DFT results

At the DFT (r2SCAN) level, cubic Re1 W3 (Pm-3n) shows a Fermi-level density of states normalized to its average on the fuller side of 1.07 and an average density of states on the fuller side of 0.76 per eV per atom.
At the DFT (r2SCAN) level, hexagonal C1 Sb3 Zr5 (P63/mcm) shows a Fermi-level density of states normalized to its average on the fuller side of 1.16 and an average density of states on the fuller side of 0.60 per eV per atom.
According to DFT (r2SCAN), orthorhombic Ga1 Lu3 Pd3 Tl2 (Amm2) has a Fermi-level density of states normalized to its average on the fuller side of 1.31 and an average density of states on the fuller side of 0.48 per eV per atom.
At the DFT (r2SCAN) level, hexagonal Laves phase ScOs2 shows a Fermi-level density of states normalized to its average on the fuller side of 1.06 and an average density of states on the fuller side of 0.83 per eV per atom.
At the DFT (r2SCAN) level, cubic Li1 Mg1 Pt1 Sc1 (F-43m) shows a Fermi-level density of states normalized to its average on the fuller side of 2.40 and an average density of states on the fuller side of 0.40 per eV per atom.
According to DFT (r2SCAN), hexagonal Al1 Mg1 Y1 (P-62m) has a Fermi-level density of states normalized to its average on the fuller side of 0.23 and an average density of states on the fuller side of 0.68 per eV per atom.
At the DFT (r2SCAN) level, KPb3 (Pm-3m) shows a Fermi-level density of states normalized to its average on the fuller side of 1.23 and an average density of states on the fuller side of 0.61 per eV per atom.
According to DFT (r2SCAN), hexagonal Ru1 Sb3 Zr5 (P63/mcm) has a Fermi-level density of states normalized to its average on the fuller side of 1.33 and an average density of states on the fuller side of 0.71 per eV per atom.